DFT results

formula, symmetry, system, method, remark, result
orthorhombic Ca2Cu2Ga, #71, -, r²SCAN, -, V/N 20.5 Å^3/atom
WMoS3Te, Cm, "sheet, 1 layer", rev-vdW-DF2, doubtful, VBM depth below vacuum 6.14 eV
orthorhombic CSnPb2, #31, -, r²SCAN, doubtful: the cell and its end members may not have kept one structure, ΔH_mix relative to CPb3 (Pmmn) and CSn3 (Pmmn) 36.65 meV per atom
tetragonal ZrCo2Zn, #123, "mercury replacing zinc, site fraction 1/8", HISS, -, density of states within about 0.4 eV of the Fermi energy 0.170 states/eV per atom
hexagonal ordered CaMg1.5Zn0.5, #194, "(10-10) facet, 15.9 Å thick film", GGA-PBEsol, -, density of states within about 0.2 eV of the Fermi energy 0.678 states/eV per atom
RbAu2AsS4, I222, "(010) surface, 11.8 Å film", HISS, -, theoretical minimum direct band gap 3.095 eV
monoclinic Sc3Ni4P4, #12, "neutral phosphorus vacancy (6-fold site), 33 atoms per supercell", GGA-PBEsol, -, density of states within about 0.4 eV of the Fermi energy 0.408 states/eV per atom
cubic ZrMnRh2, #225, "(1 1 0) facet, 8.9 Å thick film", HSE, -, net spin moment 1.11 μB per atom
triclinic GaPSe3Te, #1, "aluminum replacing gallium, site fraction 1/6", r²SCAN, -, "lattice constant a 5.931 Å; b lattice parameter 6.109 Å; c-axis lattice parameter 6.285 Å; ⟨d_NN⟩ (dopant site, 4-fold coordination) 2.467 Å; volume change per atom 0.064 %"
cubic TaSi, #198, "(0 0 1) facet, 10.0 Å thick film", BEEF-vdW, -, work function 4.31 eV
tetragonal HfTi2Ga2, #127, -, HISS, -, elastic tensor component C33 206.6 GPa; elastic tensor component C44 123.8 GPa; Hill-averaged Poisson ratio 0.209
orthorhombic Ba2Cu3O5, #71, -, GGA-PBEsol, -, lowest zone-center optical phonon frequency (negative if imaginary) 62.47 1/cm